Calculated properties

thermal ALD of ZrAl3 on Al-terminated D023-ZrAl3(110) from Zr(N(CH3)2)4, then Al(CH3CH(CH2)CH3)3 (doses: 10 Pa for 2 s then 100 Pa for 10 s, with 5 s purges) was studied in a mean-field microkinetic model on r2SCAN+rVV10//rev-vdW-DF2 (worse than guessing on published processes) (remark: this model missed its lab check; growth from the precursor alone may be false; the model has no sink for the precursor's carbon, so any that stays limits growth; saturation is unsure, as dense layers rebuild the surface; unlimited, CVD-like growth from an endless supply of gas, off the film's composition, with solid ZrN favoured; the amount may depend on the film's assumed reach; the co-reactant alone keeps depositing its own metal; the precursor alone deposits more if its residues can form a compound), where its net Al deposition per ALD cycle at 400 °C equals 4.4e+06 atoms/nm² and its net Zr deposition per ALD cycle at 400 °C equals 100 atoms/nm².
thermal ALD of Al3Sc on Al/Sc-terminated Al3Sc(111) from Sc(MeCp)3, then Al(CH3CH(CH2)CH3)3 (doses: 10 Pa for 2 s then 100 Pa for 10 s, with 5 s purges) was studied in a mean-field microkinetic model on rev-vdW-DF2 (worse than guessing on published processes) (remark: this model missed its lab check; growth from the precursor alone may be false; the precursor already loosens a ligand as it lands; the model has no sink for the precursor's carbon, so any that stays limits growth; the cycles deposit an excess of the co-reactant's metal, with solid C favoured; the co-reactant alone keeps depositing its own metal), where its net Al deposition per ALD cycle at 300 °C equals 1900 atoms/nm².
Within a mean-field microkinetic model on optB88-vdW//rev-vdW-DF2 (worse than guessing on published processes), thermal ALD of Ni2Al3 on Al-terminated Ni2Al3(10-11) from Ni(iPr-dad)2, then Al(N(CH3)2)3, then H2 (doses: 10 Pa for 2 s then 100 Pa for 10 s then 100 Pa for 10 s, with 5 s purges, iPr-dad: 1,4-diisopropyl-1,4-diazabutadiene) (remark: this model missed its lab check; the precursor already loosens a ligand as it lands; the model has no sink for the precursor's carbon, so any that stays limits growth; no growth of Ni2Al3, with solid C favoured; that may be false, as this functional puts deposition too far uphill) is found to have a net Al deposition per ALD cycle at 200 °C of 0.00 atoms/nm², a net Ni deposition per ALD cycle at 200 °C of 0.00 atoms/nm², a net Al deposition per ALD cycle at 300 °C of 0.0064 atoms/nm² and a net Ni deposition per ALD cycle at 300 °C of 0.00 atoms/nm².
Within a mean-field microkinetic model on rev-vdW-DF2 (worse than guessing on published processes), thermal ALD of RhAl on Al/Rh-terminated RhAl(110) from [RhCl(CO)2]2, then Al(N(CH3)2)3, then H2 (doses: 10 Pa for 2 s then 100 Pa for 10 s then 100 Pa for 10 s, with 5 s purges) (remark: this model missed its lab check; growth from the precursor alone may be false; the model has no sink for the precursor's carbon, so any that stays limits growth; self-limited growth, off the film's composition, with solid Al2O3 favoured) is found to have a net Al deposition per ALD cycle at 100 °C of 0.71 atoms/nm².
Within a mean-field microkinetic model on rev-vdW-DF2 (worse than guessing on published processes), three-step thermal ALD of RuAl with RuH₂(PF₃)₄, Al(CH₃)₃ and H₂ pulses, in that order, on Al-terminated RuAl(100) (doses: 10 Pa for 2 s then 100 Pa for 10 s then 100 Pa for 10 s, with 5 s purges) (remark: this model missed its lab check; growth from the precursor alone may be false; the cycles deposit an excess of the co-reactant's metal, with solid AlP favoured; the co-reactant alone keeps depositing its own metal; the precursor alone deposits more if its residues can form a compound) is found to have a net Al deposition per ALD cycle at 400 °C of 3.6 atoms/nm² and a net Ru deposition per ALD cycle at 400 °C of 0.018 atoms/nm².
the Al-terminated TiAl(110) surface (γ phase) exposed in turn to TiF₄, Al(CH₃)₃ and H₂ during thermal ALD of TiAl (doses: 10 Pa for 2 s then 100 Pa for 10 s then 100 Pa for 10 s, with 5 s purges) was studied in a mean-field microkinetic model on RPBE//rev-vdW-DF2 (worse than guessing on published processes) (remark: this model missed its lab check; saturation is unsure, as dense layers rebuild the surface; no growth of TiAl, with solid TiC favoured; that may be false, as this functional puts deposition too far uphill), where its net Al deposition per ALD cycle at 100 °C equals 0.00 atoms/nm² and its net Ti deposition per ALD cycle at 100 °C equals 0.036 atoms/nm².
Within a mean-field microkinetic model on r2SCAN+rVV10//rev-vdW-DF2 (worse than guessing on published processes), thermal ALD of CuAl on Al/Cu-terminated η2-CuAl(001) (axes b < c < a) from Cu(P(CH3)3)(acac), then AlH3(N(CH3)3) (doses: 10 Pa for 2 s then 100 Pa for 10 s, with 5 s purges, acac: acetylacetonate) (remark: this model missed its lab check; growth from the precursor alone may be false; the model has no sink for the precursor's carbon, so any that stays limits growth; saturation is unsure, as dense layers rebuild the surface; no growth of CuAl, with solid Al2O3 favoured; that may be false, as this functional puts deposition too far uphill; the co-reactant alone keeps depositing its own metal) is found to have a net Al deposition per ALD cycle at 100 °C of 0.48 atoms/nm² and a net Cu deposition per ALD cycle at 100 °C of 0.061 atoms/nm².
Within a mean-field microkinetic model on rev-vdW-DF2 (worse than guessing on published processes), thermal ALD of CuAl2 on Al/Cu-terminated θ-CuAl2(101) from [Cu(Me-amd)]2, then Al(CH3)3, then H2 (doses: 10 Pa for 2 s then 100 Pa for 10 s then 100 Pa for 10 s, with 5 s purges, Me-amd: N,N'-dimethylacetamidinate) (remark: this model missed its lab check; growth from the precursor alone may be false; the precursor already loosens a ligand as it lands; the model has no sink for the precursor's carbon, so any that stays limits growth; saturation is unsure, as dense layers rebuild the surface; no growth of CuAl2, with solid C favoured; that may be false, as this functional puts deposition too far uphill; not yet steady; a gap in growth may be false, as a full layer can jam in the model) is found to have a net Al deposition per ALD cycle at 200 °C of 0.019 atoms/nm² and a net Cu deposition per ALD cycle at 200 °C of 0.020 atoms/nm².